When the band of the rock of CH3 bonded to C (mixed with the C-C stretch of CH3 bonded to C; rock of CH3 bonded to N; the lower in wavenumber of 2 such; 2 modes per cell) at the reacting site after the step O-H* + O-Hf(NEtMe)3* → (O)2Hf(NEtMe)2* + HNEtMe (earlier: Hf(NEtMe)4 binds at O-H and loses NEtMe as HNEtMe) on OH-terminated amorphous SiO2 (4.1 OH nm⁻²) (1.5 nm² per periodic cell) is calculated with r2SCAN+rVV10 (remark: such values missed their lab check in r2SCAN+rVV10; one small patch, and a learned potential made the glass; the product may have lower forms), the intensity-weighted centroid of the harmonic frequencies is 901 cm⁻¹ and the harmonic freq. (deuterated, H → D) is 744 cm⁻¹.
When a gain peak (mostly the O-H stretch of weakly hydrogen-bonded OH bonded to Hf; the lower in wavenumber of 2 such) in the infrared difference spectrum (after less before, reacting groups only, field normal to the surface, 20 cm-1 line width) of the step O-H* + HfI4 → O-HfI3* + HI on hydroxylated monoclinic HfO2(-111), with 2.3 terminal OH and 2.3 bridging OH per nm² (1.3 nm² cell) is calculated with r2SCAN+rVV10 (remark: such values missed their lab check in r2SCAN+rVV10; the product may have lower forms), the band position (harmonic approximation) is 3687 cm⁻¹.
We ran PBEsol on the band of the scissor of NH2 bonded to Ge (one mode per cell) at the reacting site after the step NH3(g) → NH2* + H* (at the two atoms of one dimer (bare Ge and bare Ge)) on Si (001) (2×1 phase, H-capped elsewhere) (2.4 nm² per periodic cell) (remark: the product may have lower forms) and found that its band position (harmonic approximation) is 1484 cm⁻¹.
When C on Al's site next to interstitial O in α-Al2O3 [R-3c] (charge -3, C1 symmetry, local vibrational mode: the highest of 3, shared by the defect's O and C) is calculated with RPBE at r2SCAN's lattice (remark: its lab check passed, but had no case like this), the harmonic wavenumber ν̃ is 1607 cm⁻¹.
When the B_Si–C_N complex in beta-Si3N4 [#176] (charge +2, C1 symmetry, local vibrational mode: the highest of 3, mainly a stretch of N-C) is calculated with HSE06 at r2SCAN's lattice, the harmonic wavenumber ν̃ is 1384 cm⁻¹.
When gaseous SbOCl⁻ (doublet, anion of: chlorooxoantimony) is calculated with ωB97X-D3(BJ), the harmonic wave number ν̃ of vibration 1 of 3 in order of increasing energy is 169 cm⁻¹, the harmonic wave number ν̃ of vibration 2 of 3 in order of increasing energy is 271 cm⁻¹ and the harmonic wave number ν̃ of vibration 3 of 3 in order of increasing energy is 820 cm⁻¹.